We ran r2SCAN on Rh3Tl2S2 (No. 166) and found that its superconducting pairing gap is 0.45 meV, its relative width of the superconducting gap distribution is 39 %, its London penetration depth λL is 86 nm, its coherence length ξ is 89 nm, its γ (with electron-phonon mass enhancement) is 17 mJ/(K² mol of formula units) and its D(EF) including both spins is 0.62 per eV per atom.
When NaAl(AsO4)F (No. 15) is calculated with r2SCAN, the highest polar longitudinal optical phonon frequency is 966 cm-1.